## tetragonal BaCa2La (space group P4/mmm)
BLYP results
remark: doubtful: it relaxed to a cell whose proportions differ from the given one's by over 8%
min. optical phonon freq. at Γ (imag. as negative): 54.47 cm-1

## tetragonal LaFe2C2 (space group I4/mmm), +1.5% biaxial strain in the (001) plane
r2SCAN meta-GGA results
a-axis lattice constant: 3.492 Å
c: 10.24 Å
density ρ: 7.301 g/cm3
average nearest-neighbour interatomic distance: 2.145 Å
shortest bond length from C to its first coordination sphere: 1.924 Å
first-shell C bond distance (max.): 1.924 Å

## hexagonal Zr3Cd3Cu2 (space group P-62m)
HSE06 hybrid DFT results
DOS near EF (about ±0.2 eV): 0.744 states/eV per atom

## Sn4HfS4Se6 (space group P3m1)
rVV10 results
me*: 0.43 mₑ

## tetragonal Ag2Pd3Zn (space group P4/mmm)
r2SCAN meta-GGA results
DOS near EF (about ±0.2 eV): 0.277 states/eV per atom
Drude plasma energy ħω_p averaged over directions: 6.419 eV
ħω_p,ab: 6.548 eV
bare c-axis plasma frequency ωp,c: 6.153 eV
product of resistivity and electron mean free path, averaged over directions: 11.47 10⁻¹⁶ Ω m²
(ρλ)_ab: 10.77 10⁻¹⁶ Ω m²

## LaIrAl (space group P-62m)
DFT (PBEsol) results
ρ(300 K): 86.1 μΩ cm

## tetragonal Rb2NaInF6 (space group I4/m), +1.2% biaxial strain in the (110) plane
r2SCAN meta-GGA results
remark: doubtful
min. optical phonon freq. at Γ (imag. as negative): 37.93 cm-1
⟨ε∞⟩: 2.078
orientationally averaged refractive index in the long-wavelength limit: 1.441

## orthorhombic Au2SiS3 (space group Cmc2_1)
r2SCAN meta-GGA results
remark: without LO-TO splitting
maximum zone-center phonon frequency (no LO-TO splitting): 540 cm-1

## orthorhombic Al4P3Sb (space group Amm2), -1% uniaxial strain along [100]
vdW-DF3-opt2 results
volume per atom: 22.6 Å³ per atom

## tetragonal SrMoSe4 (space group I4_1/a)
PET-MAD-S 1.6+D3(BJ) (machine-learned potential) results
min. optical phonon freq. at Γ (imag. as negative): 25.99 cm-1

## monoclinic SbPSSe2 (space group Cm)
DFT-LDA results
remark: doubtful: the cell and its end members may not have kept one structure
enthalpy of mixing ΔH_mix from the C2/m end members P2SSe2 and Sb2SSe2: 37.14 meV/atom

## monoclinic HfMo2O8 (space group C2/c), +1% biaxial strain in the (001) plane
DFT (PBEsol) results
remark: without LO-TO splitting
maximum zone-center phonon frequency (no LO-TO splitting): 1004 cm-1